Computed values

r²SCAN+rVV10 run on Y2LaK3Se6 (space group C2/m, no. 12) finished: average volume per atom = 29.6 Å3/atom
HSE06 hybrid DFT run on NpBi6O12 (space group R-3, no. 148) finished: calculated minimum direct energy gap = 3.17 eV
r2SCAN meta-GGA run on CrTiSi (space group P-62m, no. 189) finished: absolute value of the nuclear quadrupole coupling constant of chromium = 13.4 MHz, frequency of the uppermost Cr NQR line = 6.71 MHz
r2SCAN meta-GGA run on Ag4MgSc (space group C2/m, no. 12) finished: average volume per atom = 18.2 Å3/atom
r2SCAN meta-GGA run on Tl3Ac2Ba (space group P4/mmm, no. 123) finished: average volume per atom = 36.4 Å3/atom
HSE06 hybrid DFT run on Rb2AuHF6 (space group I4/mmm, no. 139) finished: calculated minimum direct energy gap = 4.07 eV, calculated band gap in the presence of spin-orbit coupling = 4.07 eV, calculated min. direct gap (incl. SOC) = 4.07 eV
HSE06 hybrid DFT run on CoZn2K3F9 (space group P-3m1, no. 164) finished: calculated minimum direct energy gap = 5.09 eV
r2SCAN meta-GGA run on VNp3Li4Se8 (space group R-3m, no. 166) finished: Fermi-level DOS including spin-orbit effects = 0.20 per eV per atom
r2SCAN meta-GGA run on Zn4Mg5Sr2 (space group C2/m, no. 12) finished: electric field gradient Vzz at Sr = 3.16 ×10²¹ V/m², (Vxx − Vyy)/Vzz at the Sr site = 0.41, absolute value of the nuclear quadrupole coupling constant of strontium = 23.3 MHz, frequency of the uppermost Sr NQR line = 3.83 MHz
r2SCAN meta-GGA run on BaCaZnF6 (space group Imma) finished: second-order elastic constant C11 = 105 GPa, second-order elastic constant C12 = 56.2 GPa, second-order elastic constant C13 = 34.7 GPa, second-order elastic constant C22 = 144 GPa, second-order elastic constant C23 = 58.2 GPa, second-order elastic constant C33 = 139 GPa
r²SCAN+U run on La2CoGaO6 (space group R-3) finished: E_above_hull = 0.0 meV/atom, density = 7.34 g/cm³
r²SCAN+rVV10 run on Ag2BaSiTe2S2 (space group Fmm2, no. 42) finished: b-axis electron effective mass = 0.31 m0, me* along a = 0.32 m0, electron mass parallel to the c-axis = 0.40 m0
r2SCAN meta-GGA run on CuPd4Ca2As3 (space group P-4m2, no. 115) finished: ωp = 4.00 eV, rms Fermi velocity ⟨v_F²⟩^(1/2) = 4.92 ×10⁵ m/s, electrical resistivity times electron MFP = 15.7 ×10⁻¹⁶ Ω m², lowest free-carrier plasma energy = 3.16 eV, maximum plasma energy ħω_p = 4.36 eV, ρλ along the most favorable axis = 13.4 ×10⁻¹⁶ Ω m²
HSE06 hybrid DFT run on Rb3GeCl7 (space group P4/mbm, no. 127) finished: calculated minimum direct energy gap = 3.50 eV, calculated band gap in the presence of spin-orbit coupling = 3.47 eV
r2SCAN meta-GGA run on Ga2EuO4 (space group Ama2, no. 40) finished: formation energy per atom = -2.40 eV/atom
r²SCAN+U run on VNaF4 (space group P21/c, no. 14) finished: number of electrons in occupied 3d states per V atom = 2.9, normalized first moment of the occupied V 3d projected density of states about the VBM = -2.34 eV, number of electrons in occupied 2p states per F atom = 5.7, normalized first moment of the occupied F 2p projected density of states about the VBM = -4.72 eV
r2SCAN meta-GGA run on Ir3Rh2W3 (space group Immm, no. 71) finished: number of electrons in occupied 5d states per W atom = 4.8, W 5d-band center vs. EF (occupied states) = -3.40 eV, number of electrons in occupied 4d states per Rh atom = 8.2, Rh 4d-band center vs. EF (occupied states) = -3.30 eV, number of electrons in occupied 5d states per Ir atom = 7.8, Ir 5d-band center vs. EF (occupied states) = -3.75 eV
r²SCAN+rVV10 run on Ce3LaRb4S8 (space group R-3m, no. 166) finished: number of electrons in occupied 4f states per Ce atom = 1.2, normalized first moment of the occupied Ce 4f projected density of states about the VBM = -0.31 eV, number of electrons in occupied 3p states per S atom = 4.9, normalized first moment of the occupied S 3p projected density of states about the VBM = -2.98 eV
r2SCAN meta-GGA run on LaCu4Al (space group Cmmm) finished: CIELAB lightness L* = 79, CIE 1976 a* coordinate = 10, b* = 10, CIELAB chroma C* = 14
r²SCAN+rVV10 run on bromine nitrate (NO3Br) (space group P212121, no. 19) finished: elastic shear modulus = 5.7 GPa, Young modulus = 15.3 GPa, ν = 0.33, density = 3.09 g/cm³, bulk modulus B = 13.4 GPa, universal elastic anisotropy index = 14
r²SCAN+rVV10 shifted to the HSE06 gap run on AgPS3 (space group P42/mnm, no. 136) finished: refractive index n (λ → ∞) = 2.35, ε∞ = 5.52, refractive index at a wavelength of 589 nm = 2.49, birefringence in the long-wavelength limit = 0.216, refractive-index anisotropy at 589 nm = 0.264, energy at which direct absorption first reaches 1 per micrometre = 3.02 eV
r2SCAN meta-GGA run on Zn8Ni (space group I4/mmm, no. 139) finished: electric field gradient Vzz at Ni = 0.62 ×10²¹ V/m², (Vxx − Vyy)/Vzz at the Ni site = 0.00, absolute value of the nuclear quadrupole coupling constant of nickel = 2.42 MHz, frequency of the uppermost Ni NQR line = 1.21 MHz
r2SCAN meta-GGA run on paracelsian (barium aluminosilicate) finished: bulk modulus B = 73 GPa
r²SCAN+U+rVV10 run on TiIn3Br6 (space group P21/c, no. 14) finished: calculated bandgap = 1.29 eV
r2SCAN meta-GGA run on Zn2Pd2ZrMg (space group P-3m1, no. 164) finished: absolute value of the nuclear quadrupole coupling constant of zirconium = 15.8 MHz, frequency of the uppermost Zr NQR line = 4.74 MHz, electric field gradient Vzz at Pd = 8.24 ×10²¹ V/m², (Vxx − Vyy)/Vzz at the Pd site = 0.00, absolute value of the nuclear quadrupole coupling constant of palladium = 132 MHz, frequency of the uppermost Pd NQR line = 39.5 MHz
r²SCAN+U run on Cr2MnBaO8 (space group P-3m1, no. 164) finished: opposite-spin valence band edge below the VBM = 1.10 eV, spin splitting between the conduction band edges = 0.02 eV
r2SCAN meta-GGA run on Pt8ZnAl2 (space group C2/m) finished: average volume per atom = 14.8 Å3/atom
r²SCAN+rVV10 run on C22H38Cl2O8P2Pt (space group P-1, no. 2) finished: average volume per atom = 9.0 Å3/atom
r2SCAN meta-GGA run on CmIn (space group P4/mmm) finished: per-atom curium 6d orbital population (occupied states) = 2.3, occupied Cm 6d band center relative to the Fermi level = -1.97 eV, per-atom curium 5f orbital population (occupied states) = 7.1, occupied Cm 5f band center relative to the Fermi level = -3.78 eV, number of electrons in occupied 5s states per In atom = 1.1, In 5s-band center vs. EF (occupied states) = -5.42 eV
r2SCAN meta-GGA run on Ca2MgIr4Sn3 (space group P-4m2) finished: Ca-3d N(EF) per eV per Ca atom = 0.24, Ir-5d N(EF) per eV per Ir atom = 0.42, Sn-5s N(EF) per eV per Sn atom = 0.064, Sn-5p N(EF) per eV per Sn atom = 0.34
r2SCAN meta-GGA run on Li4PuO4 (space group C2/m) finished: size of the spin moment per plutonium atom with spin-orbit interaction included = 3.27 Bohr magnetons
r²SCAN+rVV10 run on C18H38Cl4CrO4Zn2 (space group P-1) finished: separation of the two highest valence bands in the VBM spin channel = 1.04 eV, energy separation between the spin-up and spin-down valence-band maxima = 2.29 eV